DFT results

| compound | symmetry | functional | result | measured |
|---|---|---|---|---|
| Ti2MoReRh2C3 | R3m | r²SCAN | mass density 9.86 g cm⁻³; energy relative to the most stable decomposition products 117 meV per atom; cohesive energy 6.71 eV atom⁻¹; total density of states (TDOS) at EF 0.43 per eV per atom | - |
| AcCoSi3 | I4mm, no. 107 | r²SCAN | mass density 6.94 g cm⁻³; energy relative to the most stable decomposition products 52 meV per atom; cohesive energy 4.95 eV atom⁻¹; total density of states (TDOS) at EF 0.39 per eV per atom | - |
| Ni23Pt19 | Cmmm, no. 65 | r²SCAN | mass density 15.50 g cm⁻³; energy relative to the most stable decomposition products 40 meV per atom; cohesive energy 5.20 eV atom⁻¹; total density of states (TDOS) at EF 1.05 per eV per atom | - |
| KLi2VS4 | I-42m, no. 121 | r²SCAN | mass density 2.14 g cm⁻³; energy relative to the most stable decomposition products 28 meV per atom; cohesive energy 3.85 eV atom⁻¹ | - |
| Er3Rh2Ge3 | Cmcm | r²SCAN | mass density 9.90 g cm⁻³; energy relative to the most stable decomposition products 5 meV per atom; total density of states (TDOS) at EF 0.38 per eV per atom | - |
| Co3Ni2Te | P63/m, no. 176 | r²SCAN | mass density 8.57 g cm⁻³; energy relative to the most stable decomposition products 89 meV per atom; cohesive energy 4.28 eV atom⁻¹; total density of states (TDOS) at EF 0.58 per eV per atom | - |
| K2ZnSi | Cmcm, no. 63 | r²SCAN | mass density 2.35 g cm⁻³; energy relative to the most stable decomposition products -1 meV per atom; cohesive energy 2.06 eV atom⁻¹ | - |
| V9S | Cmcm, no. 63 | r²SCAN | mass density 6.11 g cm⁻³; cohesive energy 4.74 eV atom⁻¹; total density of states (TDOS) at EF 1.118 per eV per atom | - |
| Er2Os3Ir | P63/mmc, no. 194 | r²SCAN | mass density 17.30 g cm⁻³; energy relative to the most stable decomposition products -14 meV per atom; total density of states (TDOS) at EF 0.81 per eV per atom | - |
| X2-lutetium oxyorthosilicate | - | r²SCAN | mass density 7.42 g cm⁻³; energy relative to the most stable decomposition products -10 meV per atom; cohesive energy 7.06 eV atom⁻¹ | density = 7.4 g/cm³ (298 K, Ce-activated) |
| K2BeC6H3 | P-3c1 | r²SCAN+rVV10 | mass density 1.77 g cm⁻³; energy relative to the most stable decomposition products 158 meV per atom; cohesive energy 4.96 eV atom⁻¹; total density of states (TDOS) at EF 0.22 per eV per atom | - |
| VPt2N | R3m | r²SCAN | mass density 14.71 g cm⁻³; energy relative to the most stable decomposition products 234 meV per atom; cohesive energy 5.65 eV atom⁻¹; total density of states (TDOS) at EF 0.70 per eV per atom | - |
| orthorhombic barium bismuth titanate | Cmc21, no. 36 | r²SCAN+U | mass density 7.44 g cm⁻³; energy relative to the most stable decomposition products 13 meV per atom | BaBi4Ti4O15 (bismuth layer structure): density = 7.473 g/cm³ (theoretical (X-ray) density) |
| Nb2O5 | C2/m | r²SCAN+rVV10 | mass density 4.83 g cm⁻³; energy relative to the most stable decomposition products 45 meV per atom; cohesive energy 6.86 eV atom⁻¹ | Nb2O5 (phase not stated): density = 4.7 g/cm³, cohesive energy = 6.79 eV per atom |
| Na2Li2Ru7Ga2Al6 | Cmcm | r²SCAN+rVV10 | mass density 5.74 g cm⁻³; energy relative to the most stable decomposition products 24 meV per atom; cohesive energy 4.76 eV atom⁻¹; total density of states (TDOS) at EF 0.64 per eV per atom | - |
| zinc orthovanadate | P4332, no. 212 | r²SCAN | mass density 4.91 g cm⁻³; cohesive energy 4.94 eV atom⁻¹ | Zn3V2O8 (Cmce): density = 5000 kg/m³ |
| W2TeS3 | P63/mmc, no. 194 | r²SCAN+rVV10 | mass density 8.12 g cm⁻³; energy relative to the most stable decomposition products 27 meV per atom; cohesive energy 5.42 eV atom⁻¹ | - |
| Sr5Rh2Bi | I4/mcm, no. 140 | r²SCAN | mass density 5.45 g cm⁻³; energy relative to the most stable decomposition products -6 meV per atom; cohesive energy 3.28 eV atom⁻¹; total density of states (TDOS) at EF 0.49 per eV per atom | - |
| EuHf17(CN2)9N17F | P3m1 | r²SCAN | mass density 8.07 g cm⁻³; energy relative to the most stable decomposition products 38 meV per atom; cohesive energy 6.83 eV atom⁻¹ | - |
| vanadium arsenide | P63/mmc, no. 194 | r²SCAN+rVV10 | mass density 6.47 g cm⁻³; energy relative to the most stable decomposition products -81 meV per atom; cohesive energy 4.67 eV atom⁻¹; total density of states (TDOS) at EF 0.30 per eV per atom | VAs (Pnma): density = 6.28 g/cm³ |
| TiGaAlGe | P4/nmm, no. 129 | DFT-LDA | mass density 6.07 g cm⁻³; energy relative to the most stable decomposition products 46 meV per atom; total density of states (TDOS) at EF 0.40 per eV per atom | - |
| In15GaS16 | Pm | r²SCAN+rVV10 | mass density 5.08 g cm⁻³; energy relative to the most stable decomposition products 8 meV per atom; cohesive energy 3.56 eV atom⁻¹ | - |
| Na5Bi4S9 | I4/mmm, no. 139 | r²SCAN+rVV10 | mass density 4.99 g cm⁻³; cohesive energy 3.27 eV atom⁻¹; total density of states (TDOS) at EF 0.38 per eV per atom | - |
| Ag2Ir2O7 | Fd-3m | r²SCAN | mass density 9.25 g cm⁻³; energy relative to the most stable decomposition products -20 meV per atom; cohesive energy 4.22 eV atom⁻¹; total density of states (TDOS) at EF 0.72 per eV per atom | - |
| Cs2CaF4 | I4/mmm, no. 139 | r²SCAN+rVV10 | mass density 4.33 g cm⁻³; energy relative to the most stable decomposition products -1 meV per atom; cohesive energy 4.59 eV atom⁻¹ | - |
| Y6In3O2 | I4/mmm, no. 139 | r²SCAN+rVV10 | mass density 5.65 g cm⁻³; energy relative to the most stable decomposition products 87 meV per atom; cohesive energy 5.12 eV atom⁻¹; total density of states (TDOS) at EF 0.40 per eV per atom | - |
| lithium aluminum oxide | Fd-3m, no. 227 | r²SCAN | mass density 3.46 g cm⁻³; energy relative to the most stable decomposition products 9 meV per atom; cohesive energy 5.67 eV atom⁻¹ | LiAlO2 (phase not stated): density = 2.55 g/cm³ |
| Ni2CoSi | P4/mmm, no. 123 | r²SCAN | mass density 8.13 g cm⁻³; energy relative to the most stable decomposition products 69 meV per atom; cohesive energy 5.00 eV atom⁻¹; total density of states (TDOS) at EF 0.32 per eV per atom | - |
| RePt7 | Fm-3m, no. 225 | r²SCAN | mass density 21.14 g cm⁻³; cohesive energy 5.87 eV atom⁻¹; total density of states (TDOS) at EF 1.27 per eV per atom | - |
| Mg8TiHg5Zn2 | Pmm2, no. 25 | r²SCAN | mass density 7.31 g cm⁻³; energy relative to the most stable decomposition products 106 meV per atom; cohesive energy 1.61 eV atom⁻¹; total density of states (TDOS) at EF 0.33 per eV per atom | - |
| Na2Sr3LaCuZn4Si5 | R3m, no. 160 | r²SCAN+rVV10 | mass density 4.23 g cm⁻³; energy relative to the most stable decomposition products 45 meV per atom; total density of states (TDOS) at EF 0.22 per eV per atom | - |
| AgMgInSe3 | Cm | r²SCAN+rVV10 | mass density 4.94 g cm⁻³; energy relative to the most stable decomposition products 26 meV per atom; cohesive energy 3.42 eV atom⁻¹ | - |